DFT results

compound & symmetry & case & method & remark & result \\
\hline
zircon (ZrSiO$_{4}$) & - & Va$_\text{Si}$, charge 0, spin 1, about C1 symmetry, nucleus: Zr with 8 O at 2.03 to 2.46 Å, 3.39 Å from the atom with the most spin & hybrid DFT (HSE06) & a lower, rearranged state exists; the state is in doubt; the isotropic part is numerically unsure by about 3 MHz; the isotropic part lacks core polarization & principal ⁹¹Zr hyperfine value (smallest in size) -1.41 MHz; principal ⁹¹Zr hyperfine value (middle in size) -1.57 MHz; principal ⁹¹Zr hyperfine value (largest in size) -5.78 MHz \\
amorphous InGaZnO_x (In/Ga/Zn molar ratio 10/1/1) & - & O atom (bonded to 3 In and 1 Zn; 2.80 Å from the defect) at an O vacancy holding one H (charge -1; as H on metal; the missing O was bonded to 4 In; nearest metals In at 2.0 Å, In at 2.5 Å, In at 2.5 Å, Ga at 2.7 Å and In at 3.2 Å) & DFT (r2SCAN) & such values missed their lab check; a learned potential made the glass; it may ionize in a larger cell; metals trap two of the electrons, and in HSE06 such forms are almost never as stable as charge +1; includes a lasting rearrangement of the glass & quadrupole coupling C_Q of ¹⁷O -2.87 MHz; field-gradient asymmetry η 0.79 \\
α-Al$_{2}$O$_{3}$ & R$\bar{3}$c, No. 167 & Na$_\text{Al}$, charge 0, spin 1, about C1 symmetry, nucleus: O with 4 Al at 1.84 to 2.05 Å, 2.77 Å from the atom with the most spin & DD-PBE0 on HSE06 geometries & - & isotropic ¹⁷O hyperfine coupling a -1.76 MHz; axial ¹⁷O hyperfine coupling b (A∥ = a + 2b) -1.58 MHz; quadrupole coupling eQVzz/h of ¹⁷O 1.67 MHz; net spin on the atom (in its Voronoi cell) 0.018 electrons \\
reaction Hf(N(CH$_{3}$)$_{2}$)4(g) + SiH$_{2}$Cl$_{2}$(g) → Hf(N(CH$_{3}$)$_{2}$)3(SiHCl$_{2}$)(g) + HN(CH$_{3}$)$_{2}$(g) & - & - & ωB97X-D3(BJ) & - & transition-state entropy at 298 K and 1 bar (relative to the separated reactants, singlet path, step 2 of 2) -208.1 J/(mol K); zero-point contribution to the transition-state enthalpy (relative to the separated reactants, singlet path, step 2 of 2) 20.3 kJ/mol \\
amorphous Si3N4 with 4.3 NH2 and 4.3 NH per nm² & - & etch step (*N)2SiF2 + HF(g) + H2O(g) → (*N)SiF3 + *NH + H2O(g) (HF breaking the Si-N back bond, with H2O as the proton's relay; once the site has reacted with 1 HF; the site also has a dative bond to *NH), at the Si that starts bonded to F at 1.64, F at 1.68, N at 1.86, N at 1.96 and N at 1.96 Å, whose 1.86 Å bond breaks, 1.16 nm² cell & HSE06-D3(BJ)//r2SCAN+rVV10 & includes the relief of any strain from the step before; its edge-sharing tetrahedra may be unusually reactive; one patch of a glass that a learned potential made; one site of one small amorphous model; other bonds change too; the surface is metastable, as it has a lower form & calculated gap of the thin slab with its surface states (after the step, with any gaseous product gone) 4.88 eV; highest occupied level of the slab (after the step, with any gaseous product gone, relative to vacuum) -5.74 eV; lowest unoccupied level of the slab (after the step, with any gaseous product gone, relative to vacuum) -0.86 eV \\
perovskite BaTiO3 with 6 Ca for Ba and 6 Hf for Ti in 8 formula units & - & one quasi-random cell, stress-free, space group Cc & r2SCAN+rVV10 & not checked against measurements & calculated band gap 3.70 eV \\
hafnium oxide HfO$_{2}$ & Pca2$_{1}$, No. 29 & N$_\text{O}$-N$_\text{O}$ pair, charge +1, spin 1/2, on the O site with 3 Hf at a mean 2.10 Å and the O site with 3 Hf at a mean 2.10 Å, about C1 symmetry, nucleus: O with 4 Hf at 2.10 to 2.31 Å, 2.52 Å from the atom with the most spin & hybrid DFT (HSE06) & the electron may be partly the host's own & isotropic ¹⁷O hyperfine coupling a -3.96 MHz; axial ¹⁷O hyperfine coupling b (A∥ = a + 2b) -1.55 MHz; quadrupole coupling eQVzz/h of ¹⁷O -1.51 MHz; field-gradient asymmetry η 0.76; net spin on the atom (in its Voronoi cell) 0.007 electrons; net s spin on the atom (in its PAW sphere) 0.001 electrons \\
unsupported ultrathin film of rutile-phase SnO$_{2}$ (P42/mnm) consisting of 4 cation planes parallel to (110) & - & 2×1 surface cell, 43 Å², top and bottom faces each with 1 substitutions of 2 F for one O & one-shot HSE06 on r2SCAN+rVV10 orbitals and geometries & this method missed its lab check; the k-mesh can miss a band edge & ionisation energy (from the bulk band edge, mean of both faces) 9.99 eV \\
bulk crystalline BaF$_{2}$ & Fm-3m & etch reaction BaF2(s) + C2H6(g) → BaF(C2H5)(g) + HF(g) & ωB97M-V//r2SCAN+rVV10 & only r2SCAN+rVV10 has a lab check's verdict & overall reaction energy per atom removed 7.07 eV \\
Pt(111) (clean surface) & - & F atom (in ClF; bonded to Cl) of reacted ClF3 (split into ClF (on Pt) and 2 × F (on Pt)), at a coverage of 0.94/nm² & r2SCAN+rVV10 & other products may be lower & bond length F-Cl 1.69 Å; height above the adsorbate-free surface's top heavy atom 2.9 Å \\
Y/F co-substituted polar orthorhombic HfO$_{2}$, Y at 3.12% of the cation sublattice and F at 1.56% of the anion sublattice & - & zero stress, single Hf$_{31}$YO$_{63}$F SQS, single domain, axis 1 ∥ long axis, axis 3 ∥ P (fluorite reference) & r2SCAN+rVV10 & not checked against measurements & piezoelectric constant e33 -1.38 C/m²; piezoelectric constant e31 -1.53 C/m²; piezoelectric constant e32 -1.43 C/m²; piezoelectric constant e15 -0.23 C/m²; piezoelectric constant e24 0.63 C/m² \\
4H-SiC & - & Be$_\text{Si}$-Ga$_\text{Si}$ pair, 4H polytype, charge 0, spin 1/2, on the hexagonal site of Si and the hexagonal site of Si, about C1 symmetry, nucleus: Si with 4 C at 1.85 to 1.91 Å, 1.87 Å from the atom with the most spin & DD-PBE0 on HSE06 geometries & not fully relaxed; probably depends on the cell's size; the isotropic part lacks core polarization & isotropic ²⁹Si hyperfine coupling a 15.2 MHz; axial ²⁹Si hyperfine coupling b (A∥ = a + 2b) -0.87 MHz \\
unmodified rhodium (111) & - & ordered monolayer of the alcohol C8H18O (R-OH → RO* + ½ H2, R = octyl), areal density 4.02 nm⁻², 1-molecule supercell & optB88-vdW on rev-vdW-DF2 geometries & not checked against measurements; noisy by about 0.05 eV & work function of the uncoated surface 5.45 eV \\
Ga-Zn-O in the amorphous phase (Ga:Zn at. ratio 1:2) & - & Ga atom (bonded to 4 O; 3.94 Å from the defect) at interstitial H (charge -1; as H on metal; nearest metals Zn at 1.7 Å, Zn at 1.8 Å, Zn at 2.7 Å, Zn at 3.0 Å and Zn at 3.3 Å) & DFT (r2SCAN) & not checked against measurements; a learned potential made the glass; usually not the lowest form at this charge; includes a lasting rearrangement of the glass; without the cell's charged background, about 0.2 eV higher per unit of positive charge; with the core hole its sign may differ & initial-state Ga 1s binding-energy shift (relative to its element's mean in the defect-free film) -0.22 eV; initial-state Ga 1s binding-energy shift (relative to the same atom without the defect) -0.04 eV \\
amorphous In$_{2}$O$_{3}$ (a-In$_{2}$O$_{3}$) & - & In atom (with a share of the trapped electrons; neighbours O at 2.09, 2.12, 2.27 and 2.38 Å; nearest metal In at 3.05 Å; 1.94 Å from the defect) at an O vacancy holding one H (charge -1; as H on metal; the missing O was bonded to 4 In; nearest metals In at 1.9 Å, In at 2.2 Å, In at 2.4 Å, In at 2.4 Å and In at 3.4 Å) & r2SCAN ΔSCF & not checked against measurements; a learned potential made the glass; it may ionize in a larger cell; metals trap two of the electrons, and in HSE06 such forms are almost never as stable as charge +1; includes a lasting rearrangement of the glass; without the cell's charged background, about 0.2 eV higher per unit of positive charge & core-level In 3d binding-energy shift (relative to its element's mean in the defect-free film) -0.73 eV \\
Li-doped CdTe (F-43m, 4.5×10²⁰ cm⁻³, 3.12% of Cd sites substituted) & - & periodic dopant array, charge state q = 0, cell fixed to the undoped r2SCAN+rVV10 lattice, no SOC & LAK on r2SCAN geometries & not checked against measurements & Fermi level below the valence band edge (undoped host with as many holes in rigid bands) 0.126 eV; density of states at the Fermi level (undoped host with as many holes in rigid bands) 5.5e+21 per eV per cm³ \\